Calculated properties

MgO$_6$Zn$_5$ (P31m, #157), +1% biaxial strain in the (10-10) plane by PBE0@PBE => calculated band gap 3.53 eV
Cu$_3$Ni$_3$Sn$_2$ (Pmm2, #25) by optB88-vdW => density of states within about 0.2 eV of the Fermi level 0.555 states/eV per atom
Ni2AsBr (P-6m2) by r²SCAN => volume 16.4 Å³/atom
AlGa$_3$O$_6$ (Cm, #8), +3% biaxial strain in the (001) plane by LDA => volume 10.4 Å³/atom
Ti3MoAl8 (Amm2) by r²SCAN => longest distance from Ti to its first shell of neighbours 3.067 Å
MgSiAs2 (P3m1) by PBEsol (remark: without LO-TO splitting) => highest zone-center phonon frequency 423 cm-1
GaAlP2 (P3m1), -1.5% uniaxial strain along [11-20] by GFN1-xTB (tight binding) => energy relative to the unstrained cell 1.613 meV/atom, uniaxial stress, positive in tension -1.603 GPa
PtSe$_4$Sn (P2$_1$/m, #11) by rev-vdW-DF2 => volume 23.8 Å³/atom
LiS$_2$Sc (R-3m, #166), -1% biaxial strain in the (0001) plane by PBE => volume 17.8 Å³/atom
β-lithium nitride (P6$_3$/mmc, #194) by PBEsol => calculated band gap 1.19 eV; vs experiment: Li3N (P6/mmm): band gap = 2.2 eV (300 K)
Co$_3$GeSi$_2$Ti$_3$ (P-6, #174), -1.2% uniaxial strain along [1-100] by PET-OMat-S (machine-learned potential) => volume 13.2 Å³/atom
Au$_2$Gd (P6/mmm, #191), at 3 GPa by MACE-MPA-0 (machine-learned potential) => elastic constant C44 29.48 GPa, Poisson's ratio (Hill average) 0.380, longitudinal speed of sound in a polycrystal 3.019 km/s, transverse speed of sound in a polycrystal 1.329 km/s, elastic Debye temperature 159.8 K
NiPtSi$_2$ (Pmn2$_1$, #31), -1.6% biaxial strain in the (001) plane by LDA => volume 13.1 Å³/atom
PtS-type platinum(II) oxide by SCAN => calculated band gap 0.00 eV; vs experiment: PtO (phase not stated): band gap = 1.3 eV (anodic passive film on the metal)
CdPb$_5$Te$_6$ (C2/m, #12) by LAK => hole mass (harmonic mean over directions) 0.261 m_e
Pb4Bi2PN (Amm2) by PBEsol => volume 26.7 Å³/atom